With PBE+D3(BJ), we obtain for NbMoS3Se (No. 156) (pressurized to 3 GPa) an average volume per atom of 17.6 Å3/atom.
With DFT (PBE), we obtain for Ga2AlPAs2 (No. 119) ((001) biaxial strain, ε∥ = +3%, ε⊥ = 0) (remark: without LO-TO splitting) a maximum zone-center phonon frequency (no LO-TO splitting) of 352 cm^-1.
Calculations on Ba2TiMoS6 (No. 164) with DFT-LDA (remark: doubtful: it includes the strain energy of another functional's geometry) yield a formation energy from the elements of -1.61 eV atom⁻¹.
Calculations on Cu2O (Pn-3m) with GW (G₀W₀@PBE) yield a theoretical electronic band gap of 1.09 eV. Experimentally, it has a band gap of 2.1 eV (direct).
Calculations on KCoVF6 (No. 15) with PBE+U yield a formation energy from the elements of -2.93 eV atom⁻¹.
With GLLB-SC, we obtain for a 2D sheet of SnBiSbTe4 (+1.5% in-plane biaxial strain) an electron effective mass of 0.13 mₑ.
With DFT (PBEsol), we obtain for TiTa2NbC4 (No. 8) an average DOS within approximately ±0.2 eV of the Fermi level of 0.315 states/eV per atom.
Calculations on SnSi4C (No. 8) ((010) in-plane biaxial strain of -0.75%) with DFT (PBE) yield a theoretical electronic band gap of 0.00 eV.